{"formula": "splitting of surface-bound SiCl2I2 into surface-bound SiClI2 and one chlorine adatom on the silicon/titanium-terminated (131) face of C54 TiSi2 (a-axis shortest, c-axis longest)", "xc": "harmonic transition-state theory on rev-vdW-DF2", "remark": "this method missed its lab check on barriers; it probably has a faster way to split", "log10(k_rev/s⁻¹) at 300 °C, per site at unit coverages": 0.6, "log10 γ at 300 °C, γ = reaction probability per gas-surface collision": 0.0}
{"formula": "MoF6* + B* → MoF5* + BF* step on the (321) surface of Mo", "xc": "harmonic transition-state theory on rev-vdW-DF2", "remark": "this method missed its lab check on barriers; only an estimate, as no saddle converged; a reactant or product has no intact minimum", "log10(k_rev/s⁻¹) at 300 °C, per site at unit coverages": -13.9}
{"formula": "the reaction Al(CH3O)I* → Al(CH3O)* + I* on Al-terminated Al3Ta(110)", "xc": "harmonic transition-state theory on optB88-vdW//rev-vdW-DF2", "remark": "the same calculation in rev-vdW-DF2 missed its lab check on barriers; the surface itself rearranges; a lower minimum than the products' lies just after the saddle", "log10(k_rev/s⁻¹) at 300 °C, per site at unit coverages": 11.1}
{"formula": "dissociation of adsorbed CH3CCH into CH3CC* and H* on Al-terminated θ-CuAl2(001)", "xc": "harmonic transition-state theory on r²SCAN+rVV10//rev-vdW-DF2", "remark": "the same calculation in rev-vdW-DF2 missed its lab check on barriers; the surface itself rearranges", "log10(k_rev/s⁻¹) at 300 °C, per site at unit coverages": 8.8}
{"formula": "*AlH2 → *AlH + *H over Rh(111)", "xc": "harmonic transition-state theory on rev-vdW-DF2", "remark": "this method missed its lab check on barriers", "log10(k_rev/s⁻¹) at 300 °C, per site at unit coverages": 12.7}
{"formula": "surface dissociation step CH3C(CH3)NCCHN* + * → CH3C(CH2)NCCHN* + H* on Al/Co-terminated CoAl(110)", "xc": "harmonic transition-state theory on r²SCAN+rVV10//rev-vdW-DF2", "remark": "the same calculation in rev-vdW-DF2 missed its lab check on barriers; the slab's lower magnetic state isn't used", "log10(k_rev/s⁻¹) at 300 °C, per site at unit coverages": 3.5}
{"formula": "SiFI2_ads → SiFI_ads + I_ads on silicon-terminated TaSi2(10-12)", "xc": "harmonic transition-state theory on rev-vdW-DF2", "remark": "this method missed its lab check on barriers; the surface itself rearranges", "log10(k_rev/s⁻¹) at 300 °C, per site at unit coverages": 8.8}
{"formula": "decomposition of adsorbed SiCl3N(C(CH3)(NCH(CH3)2))(CH(CH3)2) to adsorbed SiCl2N(C(CH3)(NCH(CH3)2))(CH(CH3)2) and an adsorbed chlorine atom on the Ni/Si-terminated (111) surface of NiSi", "xc": "harmonic transition-state theory on r²SCAN+rVV10//rev-vdW-DF2", "remark": "the same calculation in rev-vdW-DF2 missed its lab check on barriers", "log10(k_rev/s⁻¹) at 300 °C, per site at unit coverages": -8.4, "log10 γ at 300 °C, γ = reaction probability per gas-surface collision": -2.2}
{"formula": "dissociation of adsorbed SiI2OH into adsorbed SiI2 and OH on the Si-terminated (112) surface of tetragonal MoSi2", "xc": "harmonic transition-state theory on rev-vdW-DF2", "remark": "this method missed its lab check on barriers; a pose with a barely broken bond is lower; the saddle is mainly another motion than the bond's breaking", "log10(k_rev/s⁻¹) at 300 °C, per site at unit coverages": 9.3}
{"formula": "surface reaction Al(C2H5)2(a) → Al(C2H5)(a) + C2H5(a) over Al-terminated TiAl(110) (γ phase)", "xc": "harmonic transition-state theory on RPBE//rev-vdW-DF2", "remark": "no saddle, as the path falls straight to the products; a reactant or product has no intact minimum", "log10(k_rev/s⁻¹) at 300 °C, per site at unit coverages": 9.3}
{"formula": "decomposition of adsorbed Al(CH3CH(CH2)CH3)2Cl to adsorbed Al(CH3CH(CH2)CH3)2 and adsorbed Cl on IrAl(110) terminated by both Al and Ir", "xc": "harmonic transition-state theory on optB88-vdW//rev-vdW-DF2", "remark": "the same calculation in rev-vdW-DF2 missed its lab check on barriers; the saddle has no imaginary mode on a rigid slab; the saddle is mainly another motion than the bond's breaking", "log10(k_rev/s⁻¹) at 300 °C, per site at unit coverages": 11.2, "log10 γ at 300 °C, γ = reaction probability per gas-surface collision": 0.0}
{"formula": "elementary reaction CH2OH* → CH2* + OH* on the Sc–Si termination of ScSi(010) (indices for a cell with c < a < b)", "xc": "harmonic transition-state theory on r²SCAN+rVV10//rev-vdW-DF2", "remark": "the same calculation in rev-vdW-DF2 missed its lab check on barriers; the program warned about an electronic state", "log10(k_rev/s⁻¹) at 300 °C, per site at unit coverages": -4.2}
{"formula": "dissociation step Mo(NH3)Cl4(ad) → MoCl4(ad) + NH3(ad) on β-Mo2N(001) with mixed Mo/N termination", "xc": "harmonic transition-state theory on rev-vdW-DF2", "remark": "this method missed its lab check on barriers; the program warned about an electronic state; only an estimate, as no saddle converged", "log10(k_rev/s⁻¹) at 300 °C, per site at unit coverages": 3.2}
{"formula": "the reaction NiCl* → Ni* + Cl* on Al/Ni-terminated NiAl(110) precovered with 7.5 AlCl per nm²", "case": "0.94 nm² cell", "xc": "harmonic transition-state theory on RPBE//rev-vdW-DF2", "remark": "the layer rearranges into a higher form than its reference, and a lower one may exist; an adsorbed state may be short-lived; the barrier may be far too high, as the top wasn't joined to the reactant; no saddle, as the path falls straight to the products", "log10(k_rev/s⁻¹) at 300 °C, per site at unit coverages": 2.8}
{"formula": "I2(a) → 2 I(a) over Co(0001)", "xc": "harmonic transition-state theory on optB88-vdW//rev-vdW-DF2", "remark": "the same calculation in rev-vdW-DF2 missed its lab check on barriers; no saddle, as the path falls straight to the products; a reactant or product has no intact minimum", "log10(k_rev/s⁻¹) at 300 °C, per site at unit coverages": -11.5}
{"formula": "surface reaction H2O* + I* → HI* + OH* on the Al-terminated Al3Ti(110) surface", "xc": "harmonic transition-state theory on optB88-vdW//rev-vdW-DF2", "remark": "the same calculation in rev-vdW-DF2 missed its lab check on barriers", "log10(k_rev/s⁻¹) at 300 °C, per site at unit coverages": 11.0}
{"formula": "surface reaction SiCl3N(C(CH3)(NCH3))(CH3)(ads) → Me-amd(ads) + SiCl3(ads) on CoSi2(111) (Si termination)", "case": "Me-amd: N,N'-dimethylacetamidinate", "xc": "harmonic transition-state theory on rev-vdW-DF2", "remark": "this method missed its lab check on barriers; only an estimate, as no saddle converged", "log10(k_rev/s⁻¹) at 300 °C, per site at unit coverages": -5.1, "log10 γ at 300 °C, γ = reaction probability per gas-surface collision": -7.8}
{"formula": "formation of C* and O* from CO* on the Ru(10-15) facet with O preadsorbed at an areal density of 14.8 nm⁻²", "case": "1.35 nm² cell", "xc": "harmonic transition-state theory on r²SCAN+rVV10//rev-vdW-DF2", "remark": "the same calculation in rev-vdW-DF2 missed its lab check on clean surfaces' barriers; the surface itself rearranges; the layer rearranges into a higher form than its reference, and a lower one may exist; the barrier may be too high, as the path starts above the reactants' lowest state; the search may have missed a lower arrangement of the layer", "log10(k_rev/s⁻¹) at 300 °C, per site at unit coverages": 5.0}
{"formula": "reaction Al(C2H5)3* + RhF6* → Al(C2H5)3F* + RhF5* on the Al/Rh-terminated RhAl(110) surface", "xc": "harmonic transition-state theory on rev-vdW-DF2", "remark": "this method missed its lab check on barriers; a bond is so stretched that an adsorbate may be little more than its pieces; the saddle is mainly another motion than the bond's breaking; further bonds break past the saddle", "log10(k_rev/s⁻¹) at 300 °C, per site at unit coverages": -20.0}
{"formula": "reaction of adsorbed NbCl with adsorbed H to give adsorbed Nb and adsorbed HCl on the Si-terminated (10-12) surface of NbSi2", "xc": "harmonic transition-state theory on rev-vdW-DF2", "remark": "this method missed its lab check on barriers; the surface itself rearranges", "log10(k_rev/s⁻¹) at 300 °C, per site at unit coverages": 9.5}
{"formula": "dissociation of adsorbed SiI2OH into adsorbed SiI2 and OH on the Si-terminated (112) surface of tetragonal WSi2", "xc": "harmonic transition-state theory on r²SCAN+rVV10//rev-vdW-DF2", "remark": "the same calculation in rev-vdW-DF2 missed its lab check on barriers; a pose with a barely broken bond is lower; no saddle, as the path falls straight to the products", "log10(k_rev/s⁻¹) at 300 °C, per site at unit coverages": 9.2}
{"formula": "Ir(C2H4)Cl2* dissociation into IrCl2* and C2H4* on Ir(111)", "xc": "harmonic transition-state theory on r²SCAN+rVV10//rev-vdW-DF2", "remark": "the same calculation in rev-vdW-DF2 missed its lab check on barriers; a bond is so stretched that an adsorbate may be little more than its pieces", "log10(k_rev/s⁻¹) at 300 °C, per site at unit coverages": 6.4}
{"formula": "bond scission in SiClI3* yielding SiClI2* + I* on Si-terminated TiSi(210) (axes chosen so that b < c < a)", "xc": "harmonic transition-state theory on r²SCAN+rVV10//rev-vdW-DF2", "remark": "the same calculation in rev-vdW-DF2 missed its lab check on barriers; it probably has a faster way to split", "log10(k_rev/s⁻¹) at 300 °C, per site at unit coverages": 3.4, "log10 γ at 300 °C, γ = reaction probability per gas-surface collision": 0.0}
{"formula": "the reaction Pt(MeCp)(CH3)3* → Pt(cyclo[C(CH2)CHCHCHCH])(CH3)3* + H* on Si-terminated PtSi(011) (axes b < a < c)", "xc": "harmonic transition-state theory on optB88-vdW//rev-vdW-DF2", "remark": "the same calculation in rev-vdW-DF2 missed its lab check on barriers; a pose with a barely broken bond is lower", "log10(k_rev/s⁻¹) at 300 °C, per site at unit coverages": -0.1}